Formula  Symmetry  Theory  Result
Y-Zn-In compound Y4Zn2In5  No. 10  DFT-r2SCAN  theoretical band gap 0.0 eV
Rh-Pt-In compound Rh4Pt4In  No. 139  DFT-r2SCAN  bulk modulus B 241 GPa
BiCuSCl2  No. 63  DFT-r2SCAN  electron DOS mass mde 0.95 m₀; conduction-band effective DOS at 300 K 2.3e+19 cm^-3; ΔE to next CB 0.55 eV; effective hole mass 1.9 m₀; DOS effective mass m*_DOS (holes) 3.2 m₀; effective valence band density of states (300 K) 1.4e+20 cm^-3
CsRh(HF2)F4  No. 2  DFT-r2SCAN  mean Bader atomic volume of cesium 36.1 Å³; mean Bader atomic volume of rhodium 10.6 Å³; mean Bader atomic volume of hydrogen 0.8 Å³; mean Bader atomic volume of fluorine 15.5 Å³
Cu2ZnSiSeS3  No. 8  DFT-HSE06  theoretical band gap 2.3 eV
Ni12Al3Sb (nickel aluminum antimonide)  No. 123  DFT-r2SCAN  mean Bader atomic volume of nickel 12.6 Å³; mean Bader atomic volume of aluminum 5.1 Å³; mean Bader atomic volume of antimony 15.6 Å³
Pt-Al compound PtAl8  No. 139  DFT-r2SCAN  color coordinate L* 90; a* value 3; colour coordinate b* 0.00; CIELAB chroma 3
La-Y-Co-Bi compound La2YCoBi  No. 123  r2SCAN+rVV10  interband ε2 averaged over 800–2500 nm 23